Calculated properties

V3NbC3Si in Immm by DFT-PBE -> formation enthalpy 0.0 eV/atom
InGaN2 in P3m1 by GFN1-xTB (tight binding) -> volume per atom 15 A^3/atom
4H-SiC in P63mc, -1.5% isotropic strain within the (0001) plane by DFT-PBE -> static dielectric constant 10; vs expt.: unstrained SiC (4H, P63mc): static permittivity 10.2
PbGe7 in P3m1 by revPBE -> electronic density of states near the Fermi level (within about 0.2 eV) 0.136 states/eV per atom
TaNbC2 in R-3m, +2.25% strain applied along the [0001] axis by DFT-PBEsol -> mean ε_trans -0.585 %
HfSi2C3 in P63mc by DFT-HSE06 -> computed lowest direct band-gap energy E_dir 1.722 eV
MgZnBi4O12 in Pm, -0.8% biaxial strain in the (001) plane by PET-OMat-S+D3(BJ) (machine-learned potential) -> E(ε) − E(0) 0.991 meV per atom, mean in-plane stress σ_∥ (positive = tensile) -1.528 GPa
BiNb2SbS4 in P-3m1, -1% biaxial strain in the (0001) plane by DFT (LDA) -> electronic density of states near the Fermi level (within about 0.2 eV) 0.259 states/eV per atom